Compound  Space group  Case  Theory  Remark  Result
elemental silicon  -  Se_Si–V_Si, in its lowest form at each charge  HSE06  the spin is unsure  Ω_rel at q = 0 -10.2 Å^3; rate of change of formation energy with (001) in-plane biaxial tensile strain at charge 0 78 meV/%; minimum ∂E_form/∂ε over orientations, uniaxial tension along [110] with lateral relaxation, charge state 0 3 meV/%; dE_f/dε for uniaxial stress ∥ [110] (ε > 0 in tension, q = 0, max. over orientations) 70 meV/%
tetragonal tungsten silicide  I4/mmm  C_i, another low site, C next to 2 W and 4 Si, 1.61 Å from the nearest ideal W site  r²SCAN  rough, from a coarse k-mesh  defect relaxation volume 12.1 Å^3
monoclinic hafnium(IV) oxide  P21/c  Lu_Hf–Y_Hf, in its lowest form at each charge  HSE06  not checked against measurements  Ω_rel at q = 0 11.4 Å^3; rate of change of formation energy with (001) in-plane biaxial tensile strain at charge 0 -263 meV/%; formation energy change per unit tensile strain under [100] uniaxial stress, defect charge 0 -120 meV/%
zircon-type hafnium(IV) silicate  -  Y_Hf–H_i, in its lowest form at each charge  HSEsol  not checked against measurements  Ω_rel at q = 0 9.1 Å^3; rate of change of formation energy with (001) in-plane biaxial tensile strain at charge 0 -189 meV/%; minimum ∂E_form/∂ε over orientations, uniaxial tension along [100] with lateral relaxation, charge state 0 -111 meV/%; dE_f/dε for uniaxial stress ∥ [100] (ε > 0 in tension, q = 0, max. over orientations) -68 meV/%
cubic boron monoarsenide  F-43m  Si_i, in the lowest form on its migration path  r²SCAN  a rival form or path lies close; not checked against measurements  Ω_rel at q = 0 28.0 Å^3
germanium  -  Bi_Ge–P_Ge, in its lowest form at each charge  HSE06  the pair may not be bound  charge-state +2 relaxation volume, Fermi level pinned to the valence band edge 15.1 Å^3; relaxation volume at charge +2, Fermi level at the bottom of the conduction band 31.3 Å^3; biaxial strain coefficient of the formation energy ((001) plane, tensile strain positive) in charge state +2, Fermi energy at the valence-band maximum -89 meV/%; dE^f/dε under [110] uniaxial tension, charge state +2, EF = EV -43 meV/%
α-aluminum(III) oxide  -  La_Al–Mg_Al, in its lowest form at each charge  r²SCAN  not checked against measurements  charge-state -1 relaxation volume, Fermi level pinned to the valence band edge 22.1 Å^3; relaxation volume at charge -1, Fermi level at the bottom of the conduction band 14.2 Å^3; biaxial strain coefficient of the formation energy ((001) plane, tensile strain positive) in charge state -1, Fermi energy at the valence-band maximum -815 meV/%; strain derivative of the defect formation energy for uniaxial stress along [100] (tensile strain positive), charge state -1, EF at the VBM, minimum over defect orientations -304 meV/%; max. dE_f/dε over orientations (uniaxial stress ∥ [100], tensile ε > 0, q = -1, EF = E_VBM) -276 meV/%
zinc-blende GaAs  F-43m  Sn on Ga's site next to a vacancy of As, in its lowest form at each charge  HSE06  -  Ω_rel at q = 0 -7.6 Å^3; biaxial strain coefficient of the defect formation energy ((001) plane, tensile positive), lowest value over all orientations, charge state 0 -19 meV/%; (dE_f/dε_∥)_max over orientations, (001) biaxial strain, tension positive, q = 0 155 meV/%; minimum ∂E_form/∂ε over orientations, uniaxial tension along [110] with lateral relaxation, charge state 0 -24 meV/%; dE_f/dε for uniaxial stress ∥ [110] (ε > 0 in tension, q = 0, max. over orientations) 127 meV/%
monoclinic gallium sesquioxide  -  Mg_Ga–Zn_Ga, in its lowest form at each charge  HSE06  the spin is unsure; not checked against measurements  Ω_rel at q = 0 8.4 Å^3
monoclinic zirconium(IV) oxide  P21/c  F_O–V_O, in the lowest form on its migration path  DD-r2SCAN  a rival form or path lies close; not checked against measurements  charge-state +1 relaxation volume, Fermi level pinned to the valence band edge -1.8 Å^3; relaxation volume at charge +1, Fermi level at the bottom of the conduction band -1.5 Å^3
gallium mononitride  -  Ir_Ga, in its lowest form at each charge  DD-r2SCAN  not checked against measurements  Ω_rel at q = 0 4.9 Å^3; rate of change of formation energy with (001) in-plane biaxial tensile strain at charge 0 -161 meV/%; minimum ∂E_form/∂ε over orientations, uniaxial tension along [100] with lateral relaxation, charge state 0 -76 meV/%; dE_f/dε for uniaxial stress ∥ [100] (ε > 0 in tension, q = 0, max. over orientations) -43 meV/%
rutile SnO2  P42/mnm  interstitial Ag, in the lowest form on its migration path  PBEsol  not checked against measurements  charge-state +1 relaxation volume, Fermi level pinned to the valence band edge 13.0 Å^3; relaxation volume at charge +1, Fermi level at the bottom of the conduction band 21.6 Å^3
aluminium arsenide  -  Be_Al–Be_Al, in its lowest form at each charge  r²SCAN  the pair may not be bound; not checked against measurements  charge-state -2 relaxation volume, Fermi level pinned to the valence band edge -20.3 Å^3; relaxation volume at charge -2, Fermi level at the bottom of the conduction band -14.0 Å^3; biaxial strain coefficient of the formation energy ((001) plane, tensile strain positive) in charge state -2, Fermi energy at the valence-band maximum 101 meV/%; dE^f/dε under [110] uniaxial tension, charge state -2, EF = EV 50 meV/%
alpha-quartz SiO2  P3221  Sn on Si's site next to interstitial H, in its lowest form at each charge  DD-r2SCAN  not checked against measurements  Ω_rel at q = 0 33.5 Å^3
cubic Al3Li  Pm-3m  single additional Al atom, having taken the site of one Li, which it pushed off  r²SCAN  -  point-defect relaxation volume from a 216-site supercell calculation 16.6 Å^3; shortest defect–Li distance 2.83 angstrom; net atomic charge of the Al defect atom from Bader analysis 0.14 e
cubic OsAl  Pm-3m  I_i, most stable site, I takes a site of Al and pushes that atom out, I next to 8 Os and 7 Al, host Al displaced off the lattice sites  r²SCAN  rough, from a coarse k-mesh  defect relaxation volume 29.6 Å^3
hexagonal titanium  P63/mmc  diffusion of interstitial Cl, at the highest saddle for diffusion within the (001) plane, Cl next to 6 Ti, host Ti displaced off the lattice sites  r²SCAN  rough, from a coarse k-mesh  defect relaxation volume 18.3 Å^3
cubic zirconium(III) nitride  -  Ag_Zr–V_Zr, in the lowest form on its migration path  r²SCAN  a rival form or path lies close; not checked against measurements  defect relaxation volume -1.0 Å^3
zinc monoxide  -  Cu_Zn–Sn_Zn, in its lowest form at each charge  DD-r2SCAN  not checked against measurements  charge-state +1 relaxation volume, Fermi level pinned to the valence band edge 10.9 Å^3; relaxation volume at charge +1, Fermi level at the bottom of the conduction band 13.4 Å^3; biaxial strain coefficient of the formation energy ((001) plane, tensile strain positive) in charge state +1, Fermi energy at the valence-band maximum -227 meV/%; strain derivative of the defect formation energy for uniaxial stress along [100] (tensile strain positive), charge state +1, EF at the VBM, minimum over defect orientations -77 meV/%; max. dE_f/dε over orientations (uniaxial stress ∥ [100], tensile ε > 0, q = +1, EF = E_VBM) -55 meV/%
diamond (carbon)  -  Al_C–Al_C, in its lowest form at each charge  r²SCAN  -  charge-state +1 relaxation volume, Fermi level pinned to the valence band edge 16.3 Å^3; relaxation volume at charge +1, Fermi level at the bottom of the conduction band 17.2 Å^3; lower bound over defect orientations of the formation energy change per unit tensile biaxial strain in the (001) plane, charge +1, Fermi level at VBM -864 meV/%; (dE_f/dε_∥)_max over orientations, (001) biaxial strain, tension positive, q = +1, EF = E_VBM -799 meV/%; strain derivative of the defect formation energy for uniaxial stress along [110] (tensile strain positive), charge state +1, EF at the VBM, minimum over defect orientations -572 meV/%; max. dE_f/dε over orientations (uniaxial stress ∥ [110], tensile ε > 0, q = +1, EF = E_VBM) -280 meV/%
cubic Y2O3  Ia-3  Ti on Y's site, in its lowest form at each charge  DD-r2SCAN  not checked against measurements  charge-state +1 relaxation volume, Fermi level pinned to the valence band edge -15.5 Å^3; relaxation volume at charge +1, Fermi level at the bottom of the conduction band -10.8 Å^3; biaxial strain coefficient of the formation energy ((001) plane, tensile strain positive) in charge state +1, Fermi energy at the valence-band maximum 151 meV/%; strain derivative of the defect formation energy for uniaxial stress along [110] (tensile strain positive), charge state +1, EF at the VBM, minimum over defect orientations 46 meV/%; max. dE_f/dε over orientations (uniaxial stress ∥ [110], tensile ε > 0, q = +1, EF = E_VBM) 76 meV/%
magnesium monoxide  -  B_Mg–Ga_Mg, in its lowest form at each charge  r²SCAN  not checked against measurements  charge-state +2 relaxation volume, Fermi level pinned to the valence band edge 2.9 Å^3; relaxation volume at charge +2, Fermi level at the bottom of the conduction band 22.5 Å^3; lower bound over defect orientations of the formation energy change per unit tensile biaxial strain in the (001) plane, charge +2, Fermi level at VBM -48 meV/%; (dE_f/dε_∥)_max over orientations, (001) biaxial strain, tension positive, q = +2, EF = E_VBM -30 meV/%; strain derivative of the defect formation energy for uniaxial stress along [110] (tensile strain positive), charge state +2, EF at the VBM, minimum over defect orientations -44 meV/%; max. dE_f/dε over orientations (uniaxial stress ∥ [110], tensile ε > 0, q = +2, EF = E_VBM) 15 meV/%
rhombohedral perovskite lanthanum aluminium oxide  -  Mn_Al, in its lowest form at each charge  DD-r2SCAN  rough, as the host's stress is far from linear; not checked against measurements  Ω_rel at q = 0 6.2 Å^3
bixbyite scandium sesquioxide  -  N_O–V_O, in its lowest form at each charge  r²SCAN  not checked against measurements  charge-state +1 relaxation volume, Fermi level pinned to the valence band edge 3.8 Å^3; relaxation volume at charge +1, Fermi level at the bottom of the conduction band 5.1 Å^3; lower bound over defect orientations of the formation energy change per unit tensile biaxial strain in the (001) plane, charge +1, Fermi level at VBM -64 meV/%; (dE_f/dε_∥)_max over orientations, (001) biaxial strain, tension positive, q = +1, EF = E_VBM -17 meV/%; strain derivative of the defect formation energy for uniaxial stress along [110] (tensile strain positive), charge state +1, EF at the VBM, minimum over defect orientations -45 meV/%; max. dE_f/dε over orientations (uniaxial stress ∥ [110], tensile ε > 0, q = +1, EF = E_VBM) 33 meV/%
gold  -  Zr_Au  RPBE  the same calculation in PBEsol missed its lab check  defect relaxation volume 3.2 Å^3; biaxial strain coefficient of the formation energy, (111) plane, tensile strain positive -14 meV/%; strain derivative of the defect formation energy under uniaxial tension along [100] -2 meV/%
wurtzite AlN  P63mc  Mg on Al's site next to Mg on Al's site, in its lowest form at each charge  DD-r2SCAN  not checked against measurements  Ω_rel at q = 0 10.6 Å^3; rate of change of formation energy with (001) in-plane biaxial tensile strain at charge 0 -369 meV/%; minimum ∂E_form/∂ε over orientations, uniaxial tension along [100] with lateral relaxation, charge state 0 -136 meV/%; dE_f/dε for uniaxial stress ∥ [100] (ε > 0 in tension, q = 0, max. over orientations) -129 meV/%
zinc-blende InP  F-43m  Cr on In's site, in its lowest form at each charge  DD-r2SCAN  -  charge-state -1 relaxation volume, Fermi level pinned to the valence band edge -8.0 Å^3; relaxation volume at charge -1, Fermi level at the bottom of the conduction band -22.1 Å^3; lower bound over defect orientations of the formation energy change per unit tensile biaxial strain in the (001) plane, charge -1, Fermi level at VBM -26 meV/%; (dE_f/dε_∥)_max over orientations, (001) biaxial strain, tension positive, q = -1, EF = E_VBM 62 meV/%; strain derivative of the defect formation energy for uniaxial stress along [110] (tensile strain positive), charge state -1, EF at the VBM, minimum over defect orientations -13 meV/%; max. dE_f/dε over orientations (uniaxial stress ∥ [110], tensile ε > 0, q = -1, EF = E_VBM) 31 meV/%
zinc-blende ZnS  -  La_i, in the lowest form on its migration path  PBEsol  not checked against measurements  charge-state +3 relaxation volume, Fermi level pinned to the valence band edge 43.7 Å^3; relaxation volume at charge +3, Fermi level at the bottom of the conduction band 69.9 Å^3
argutite (germanium(IV) oxide)  -  Zn_i, in the lowest form on its migration path  PBEsol  not checked against measurements  charge-state +2 relaxation volume, Fermi level pinned to the valence band edge 17.0 Å^3; relaxation volume at charge +2, Fermi level at the bottom of the conduction band 33.5 Å^3
cubic gold dialuminide  Fm-3m  P at a vacancy trap on the Au sublattice, P next to 8 Al  r²SCAN  rough, from a coarse k-mesh  defect relaxation volume -5.3 Å^3
PtAl  P213  interstitial N next to a vacancy of Al  r²SCAN  only metastable, as the same atoms are lower as a pair; another form has nearly the same energy  point-defect relaxation volume from a 216-site supercell calculation 2.3 Å^3; shortest defect–Al distance 1.93 angstrom; separation between the N defect and the vacancy center 1.91 angstrom; net atomic charge of the N defect atom from Bader analysis -1.49 e
orthorhombic Al6Re  Cmcm  N_i–V_Al, vacancy on the 8f Al site, in another hole beside the vacant site  r²SCAN  -  point-defect relaxation volume from a 224-site supercell calculation 5.2 Å^3; shortest defect–Al distance 1.84 angstrom; separation between the N defect and the vacancy center 2.99 angstrom